First-principles data

| crystal | space group | system | theory | remark | highest zone-center phonon [cm⁻¹] | experiment |
|---|---|---|---|---|---|---|
| Cs2SnHgI6 | R-3 | - | r2SCAN | doubtful; without LO-TO splitting | 105 | - |
| W3Te5O | #8 | - | rVV10 | without LO-TO splitting | 468 | - |
| InAl4PAs4 | #44 | - | GFN1-xTB (tight binding) | without LO-TO splitting | 399 | - |
| ordered Ta0.25Nb0.75 | #129 | - | SevenNet-0 (machine-learned potential) | without LO-TO splitting | 144 | - |
| NaMoCl6 | #148 | +3% uniaxial strain along [0001], other dimensions held | r2SCAN | without LO-TO splitting | 358 | - |
| Al5N2As3 | #160 | at 3 GPa | PET-OMat-S (machine-learned potential) | without LO-TO splitting | 696 | - |
| Ti2Au3 | #12 | - | EAM (force field) | without LO-TO splitting | 223 | - |
| Ta2NbAsB2 | Amm2 | on the lattice of Ta2NbAsP2 | HSE06 | without LO-TO splitting | 444 | - |
| La2AgIn3 | #156 | at 3 GPa | r2SCAN | without LO-TO splitting | 164 | - |
| Rb2WOCl5 | I4mm | +1.5% uniaxial strain along [001] | r2SCAN | without LO-TO splitting | 969 | - |
| ZnIn4As4S | #160 | - | PBEsol | without LO-TO splitting | 297 | - |
| Ga4BP4Sb | #160 | at 6 GPa | PBEsol | without LO-TO splitting | 564 | - |
| ScLiS2 | #166 | - | PBEsol | without LO-TO splitting | 594 | - |
| ZnTeO4 | #13 | +2.4% biaxial strain in the (010) plane | PBEsol | without LO-TO splitting | 725 | - |
| LiGeP | #160 | - | LDA | without LO-TO splitting | 373 | - |
| TiCo5 | Cmmm | - | PET-OMat-S (machine-learned potential) | without LO-TO splitting | 265 | - |
| hexagonal diamond Sn | #194 | -1.5% biaxial strain in the (0001) plane | r2SCAN | without LO-TO splitting | 198 | unstrained Sn (β-Sn, I41/amd): highest zone-centre phonon 132.5 cm⁻¹ (Γ5 mode, neutron scattering) |
| CdHgSeTe | #6 | -0.8% uniaxial strain along [001] | N12 | without LO-TO splitting | 167 | - |
| Cs2InScS4 | #164 | - | PET-MAD-S 1.6 (machine-learned potential) | without LO-TO splitting | 341 | - |
| CdSe | I4/m | - | HSE06 | without LO-TO splitting | 220 | - |
| In4AsPBi2 | #82 | +1.5% biaxial strain in the (001) plane | PBEsol | without LO-TO splitting | 286 | - |
| Ba2BeN2 | #139 | +0.75% uniaxial strain along [100] | r2SCAN | without LO-TO splitting | 1191 | - |
| CsCdBiCl6 | #149 | on the lattice of TlCdBiCl6 | r2SCAN | without LO-TO splitting | 263 | - |
| Bi2O2Se | #139 | +3% biaxial strain in the (100) plane | LDA | without LO-TO splitting | 432 | - |